Computed values

YTeCl in #59 by r²SCAN+rVV10 shifted to the HSE06 gap -> calculated onset energy in excess of the band gap Eg 0.85 eV, E_onset (direct absorption, α = 10/μm) 3.08 eV, absorption coefficient at 589 nm from direct transitions 0.00 per μm, ideal solar cell efficiency for a 0.5 μm thick absorber with direct absorption only 5.6 %
ScZn3 in Cmcm by r²SCAN -> N(EF) 0.41 per eV per atom
ScNiCuGa in F-43m by r²SCAN -> rigidity modulus 40.4 GPa, Young's modulus of elasticity 110 GPa, Poisson's ratio 0.36, density 7.06 g/cc, K 131 GPa, universal anisotropy index A^U 0.32
Cs5PTe in P4/mmm by r²SCAN+rVV10 -> calculated minimum direct band gap 0.77 eV, calculated Eg^SOC 0.33 eV